Computed values

Calculations on nitrogen substituting for oxygen next to zinc substituting for tin in cassiterite (SnO2) (charge state 0, total spin 1/2, approximate point group C1) with r²SCAN on HSE06 geometries yield a net spin on all the N atoms of 0.67 electrons, a net spin on all the O atoms of 0.31 electrons, a net spin on all the Sn atoms of 0.00 electrons and a net spin on all the Zn atoms of 0.02 electrons.

Calculations on the band of the umbrella of CH3 bonded to Si (3 modes per cell) at the reacting site before the step O-SiMe3* + MgCp2 → O-Mg(C5H5)* + Si(C5H5)Me3 (earlier: SiMe3(NMe2) binds at O-H and loses NMe2 as HNMe2) on α-cristobalite SiO2(101) with 4.9 single silanols per nm² (1.6 nm² cell) with PBEsol (remark: not checked against measurements) yield an infrared intensity (per cell, field normal to the surface) of 19 km/mol.

With r2SCAN, we obtain for AuAl2 [Fm-3m] (fluorite-type structure, in shear on (001) along [110], other stresses relaxed) (remark: past the first instability in r2SCAN) a volume change (at 28% shear strain) of 0.9 %.

With transition-state theory with Eckart tunneling on PW6B95-D3(BJ)//ωB97X-D3(BJ), we obtain for the gas-phase protolysis SiCl(NH2)3 + NH3 → Si(NH2)4 + HCl (remark: the same calculation in ωB97M-V missed its lab check on rates) a log10 of the rate constant in cm³ molecule⁻¹ s⁻¹ (100 °C, high-pressure limit) of -18.3, a log10 of the rate constant in cm³ molecule⁻¹ s⁻¹ (200 °C, high-pressure limit) of -17.4, a log10 of the rate constant in cm³ molecule⁻¹ s⁻¹ (300 °C, high-pressure limit) of -16.8 and a log10 of the rate constant in cm³ molecule⁻¹ s⁻¹ (400 °C, high-pressure limit) of -16.4.

Calculations on CH2CHCHCH2 on Rh(100) (slab area 1.16 × 10⁻¹⁴ cm² per cell) with rev-vdW-DF2 (remark: at best metastable in rev-vdW-DF2; a forced packing, past saturation) yield a work function (4.3 per nm²) of 3.95 eV and a mean Bader charge per adsorbate (4.3 per nm²) of -0.28 e.

Calculations on titanium-doped R3m InGaZnO4 with a dopant concentration of 3.1×10²¹ cm⁻³ (25% of the zinc sites) (layered Ga/Zn ordering, periodically repeated neutral impurities of C_s symmetry, r2SCAN lattice of the pure host crystal, spin-orbit coupling not included) with r2SCAN (remark: not checked against measurements; another form is close in energy, and other methods may prefer it) yield a dopant scattering potential for electrons (rms matrix element times cell volume, between states 1.12 Å⁻¹ apart and 2.69 eV from the band edge) of 6 eV Å³.

With PBEsol, we obtain for Hf0.5Zr0.5O2 in the tetragonal P42/nmc phase with 3.12% aluminum and 3.12% phosphorus substitution on the cation sublattice (cell and ions relaxed to zero stress, single Hf15Zr15AlPO64 SQS cell) (remark: the same calculation in r2SCAN+rVV10 missed its lab check; the tetragonal cell is distorted, and is tetragonal only on average) an energy relative to the polar Pca21 phase of -25.2 meV per formula unit.

With HSE06, we obtain for palladium substituting for gallium in GaP (charge-state-specific ground-state geometry) (remark: the spin is unsure; not checked against measurements) a transition level above valence band (0/-1) of 0.82 eV, a pressure coefficient of the transition level's height above the valence band (0/-1) of -4 meV/GPa and a pressure coefficient of the transition level's depth below the conduction band (0/-1) of -16 meV/GPa.

Calculations on silver substituting for zinc next to a hydrogen interstitial in zincblende ZnS (charge-state-specific ground-state geometry) with r2SCAN (remark: the pair may not be bound; not checked against measurements) yield a lowest principal value of the elastic dipole (positive if it expands the crystal) (charge -2, Fermi level at the valence band top) of 4.5 eV, a middle principal value of the elastic dipole (positive if it expands the crystal) (charge -2, Fermi level at the valence band top) of 6.1 eV and a highest principal value of the elastic dipole (positive if it expands the crystal) (charge -2, Fermi level at the valence band top) of 7.6 eV.

Calculations on [Pb(HPO4)(H2O)4] in water (roughly square pyramidal, singlet, ligand bound by 1 phosphoryl O, protonated at phosphoryl O; ligand, in any protonation state: phosphate) with B3LYP-D4/C-PCM with no outer waters yield a highest harmonic wavenumber of 3819 cm-1.

Calculations on potassium substituting for tantalum in TaN [P-62m, hexagonal] (lowest-energy inequivalent site) with PBEsol on r²SCAN geometries (remark: not checked against measurements; may not be converged with the cell's size) yield a solution energy (against bulk K and bulk Ta) of 4.98 eV.

With r2SCAN, we obtain for AlSb [F-43m, cubic] (under (111)[-1-12] shear, all other stress components relaxed) (remark: on a coarse k-mesh that may miss the band edges) a band gap (at r2SCAN's highest stress) of 0.00 eV.

With PBEsol, we obtain for a periodically ordered alloy containing 1 Mn_In per 8 In lattice sites in InP [F-43m, cubic] (neutral In7MnP8 supercell, space group F-43m, uniaxial tension along [111], all other stress components relaxed) a true tensile stress (at 1% tensile strain) of 0.90 GPa, a true tensile stress (at 2.5% tensile strain) of 2.29 GPa, a true tensile stress (at 5% tensile strain) of 4.54 GPa, a true tensile stress (at 7.5% tensile strain) of 6.76 GPa, a true tensile stress (at 10% tensile strain) of 8.90 GPa and a true tensile stress (at 12.5% tensile strain) of 10.8 GPa.

With HSE06, we obtain for molybdenum substituting for tungsten next to a hydrogen interstitial in 2H-WS2 [P63/mmc, hexagonal] (2H polytype, at the measured lattice, charge +1, Cs symmetry, local vibrational mode: the 2nd highest of 5) a harmonic wavenumber of 1598 cm-1.

With DD-RSH-CAM, we obtain for barium substituting for aluminum in ordered In0.5Al0.5P [P-4m2, tetragonal] (remark: this method missed its lab check on levels) a zero phonon line (electron capture at charge 0) of 1.60 eV, a relaxation energy (electron capture at charge 0) of 0.34 eV, a mean phonon energy (electron capture at charge 0) of 23 meV, a classical barrier to nonradiative capture (electron capture at charge 0) of 1.18 eV, an emission peak if radiative (electron capture at charge 0) of 1.26 eV and an emission width at 300 K (electron capture at charge 0) of 0.32 eV.

Calculations on Al(N(CH3)2)3* + ZrF4* → Al(N(CH3)2)3F* + ZrF3* at the Al-terminated D0_23-type ZrAl3(110) surface with RPBE//rev-vdW-DF2 (remark: this method puts whole depositions too far uphill) yield a reaction energy (each species adsorbed separately) of 0.88 eV.

With RPBE//r²SCAN+rVV10, we obtain for the reaction SiH2(g) → SiH2* (addition to dangling bonds; one Si atom bonds to the bare site) at a bare C atom on otherwise H-covered diamond(110) (a neighbouring C bears H, 1.07 nm² cell) (remark: not checked against measurements; a structure isn't fully relaxed) a reaction energy (from the separated reactants to the product) of -1.55 eV.

Calculations on the reaction Al(CH3CH(CH2)CH3)(dmap)* → Al(dmap)* + CH3CH(CH2)CH3* on Al/Cu-terminated θ-CuAl2(101) (dmap: 1-dimethylamino-2-propoxide) with harmonic transition-state theory on r²SCAN+rVV10//rev-vdW-DF2 (remark: the same calculation in rev-vdW-DF2 missed its lab check on barriers) yield a log10 of the forward rate constant in s⁻¹ (200 °C) of 2.1, a log10 of the forward rate constant in s⁻¹ (300 °C) of 4.0, a log10 of the forward rate constant in s⁻¹ (400 °C) of 5.3 and a log10 of the backward rate constant in s⁻¹ (300 °C, per site at unit coverages) of 4.0.

With optB88-vdW//rev-vdW-DF2, we obtain for the reaction Ru(C2H5)Cp(CO)2* → Ru(CH3CH)Cp(CO)2* + H* on Ru(10-15) precovered with 8.9 O per nm² (slab area 1.69 × 10⁻¹⁴ cm² per cell) (remark: the same calculation in rev-vdW-DF2 missed its lab check on clean surfaces' barriers; the layer has a lower arrangement that the search missed; the layer rearranges into a higher form than its reference, and a lower one may exist; the search may have missed a lower arrangement of the layer; it binds differently on the clean surface) an energy of the transition state less that on the clean surface, both relative to the gas of 1.45 eV.

With RPBE on rescaled r²SCAN geometries, we obtain for a substrate-free layer, 0.41 nm thick, parallel to the (10-11) plane of VSi2 [P6222, hexagonal] ([1-210] transport at 300 K, 9-atomic-layer slab with two Si-terminated surfaces, each cleaved 0.60 Å above the underlying Si layer) (remark: not checked against measurements) a ballistic conductance per width (Fermi level shifted by -0.2 eV) of 2.08 G₀/nm, a ballistic conductance per width (Fermi level shifted by -0.1 eV) of 2.17 G₀/nm, a ballistic conductance per width (Fermi level shifted by +0.1 eV) of 1.77 G₀/nm and a ballistic conductance per width (Fermi level shifted by +0.2 eV) of 2.21 G₀/nm.

Calculations on Si-Ge bond breaking by OH⁻(aq) in SiGe modeled as a Si(OH)3-Ge(GeH3)3 cluster (associative pathway, 3 additional explicit waters, etchant concentration 1 mol/L) with ωB97M-V/C-PCM//B3LYP-D4 (remark: this method missed its lab check; in ωB97M-V/SMD it lies below a neighboring minimum, so is no barrier from that side) yield a Gibbs energy of the second transition state relative to the separated reactants (Si-Ge breaks, 25 °C) of -20.7 kJ/mol.

Calculations on the bimolecular gas-phase abstraction step CF3 + Ga(C2H5)3 → CHF3 + Ga(C2H4)(C2H5)2 with ωB97X-D3(BJ) yield an activation entropy at 298 K and 1 bar (from separated reactants, doublet path) of -165.3 J/(mol K) and a zero-point contribution to the activation enthalpy (from separated reactants, doublet path) of -10.3 kJ/mol.

Calculations on the reaction 2 Al(C2H5)3(g) + 1/3 Ru3(CO)12(g) → RuAl2(s) + 6 C2H4(g) + 4 CO(g) + 3 H2(g) with RPBE//rev-vdW-DF2 (remark: this method missed its lab check, putting depositions too far uphill) yield an electronic reaction energy of 5.32 eV, a reaction free energy with each gas at 1 bar (200 °C) of -2.49 eV, a reaction free energy with each gas at 1 bar (300 °C) of -3.89 eV and a reaction free energy with each gas at 1 bar (400 °C) of -5.27 eV.

Calculations on a single Al adatom at an A-type step on Al(111) with Zn in every other edge site with transition-state theory on RPBE with r²SCAN+rVV10's prefactor (remark: the same calculation in r2SCAN+rVV10 missed its lab check on barriers; the adatom is metastable, as it's lower once it enters or rearranges the surface; the added element's arrangement is assumed; only a scale, as the barrier is under 3 kT) yield a rate per path of hopping on the terrace (25 °C) of 6e+11 s⁻¹, a rate per path of hopping on the terrace (100 °C) of 8.3e+11 s⁻¹, a rate per path of hopping on the terrace (250 °C) of 1.2e+12 s⁻¹ and a rate per path of hopping on the terrace (400 °C) of 1.4e+12 s⁻¹.

With HSE06, we obtain for nitrogen substituting for sulfur next to a sulfur vacancy in 2H-MoS2 [P63/mmc, hexagonal] (2H polytype, at the measured lattice, charge -1, C3v symmetry, local vibrational mode: the 2nd highest of 2) (remark: may lie within the host's longitudinal optical band) a harmonic wavenumber of 498 cm-1.

Calculations on Al on Mg's site next to Ti on Mg's site in MgO [Fm-3m] (charge 0, spin 3/2, about C2v symmetry, nucleus: O with 1 Al at 1.99 Å and 5 Mg at 2.09 to 2.22 Å, 4.63 Å from the atom with the most spin, mean of 2 alike) with DD-PBE0 on HSE06 geometries yield an isotropic ¹⁷O hyperfine coupling a of -1.54 MHz, an axial ¹⁷O hyperfine coupling b (A∥ = a + 2b) of -0.13 MHz, a quadrupole coupling eQVzz/h of ¹⁷O of -1.65 MHz and a net spin on the atom (in its Voronoi cell) of 0.002 electrons.

With ωB97M-V//ωB97X-D3(BJ), we obtain for gaseous Ir(HCOO)Cl2 (remark: the singlet is spin-contaminated, so the true gap may be twice this; strong spin-orbit coupling is left out) an energy of the singlet relative to the triplet of 29.8 kJ/mol.

With r²SCAN+rVV10, we obtain for SiH2(NHtBu)2 adsorbed on hydroxylated wurtzite ZnO(0001), with 5.6 bridging OH per nm² (adsorbed as the whole molecule, 0.69 per square nanometre) (remark: not checked against measurements; the slab has an unscreened polarization field; a bond of the surface opens) an adsorption energy (negative if bound) of -2.19 eV.

With HISS + one-dimensional multiphonon theory with HSE06 coupling, we obtain for Mn on In's site in bixbyite In2O3 [Ia-3] (on the In site with 6 O neighbours at a mean 2.18 Å, net spin 3 μB at charge +1 and 4 μB at charge 0, in a metastable form at charge 0) (remark: the carrier changes its orbital on the way; from an extrapolated curve; other routes probably dominate; depends on where the coupling is taken; such values missed their lab check badly, and real capture can be far faster) a direct multiphonon capture cross-section at 300 K (electron capture at charge +1) of 4.9e-15 cm².

With PBEsol on HSE06 geometries, we obtain for aluminum substituting for hafnium next to tungsten substituting for hafnium in ordered Hf0.5Zr0.5O2 [Pc, monoclinic] (polar orthorhombic phase, Hf and Zr in alternate (001) planes, charge 0, spin 1/2, about C1 symmetry, nucleus: Zr with 7 O at 2.01 to 2.35 Å, 3.46 Å from the atom with the most spin) (remark: hardly checked against measurements for such a metal; the isotropic part lacks core polarization) an axial ⁹¹Zr hyperfine coupling b (A∥ = a + 2b) of 0.46 MHz.

Calculations on gaseous CrCpF (name: (cyclopentadienyl)fluorochromium) with ωB97M-V without VV10//ωB97X-D3(BJ) (remark: not checked against measurements) yield a mean static electronic polarizability of 11.6 Å³.

Calculations on zirconium substituting for zinc in ordered ZnSe0.25S0.75 [P-43m, cubic] (ordered phase of the alloy) with r2SCAN (remark: the spin is unsure) yield a unpaired electrons (charge +2) of 0.0, a unpaired electrons (charge +1) of 1, a unpaired electrons (charge 0) of 2, a local moment on the Zr atom (charge +1, in its PAW sphere) of 0.65 μB and a local moment on the Zr atom (charge 0, in its PAW sphere) of 1.17 μB.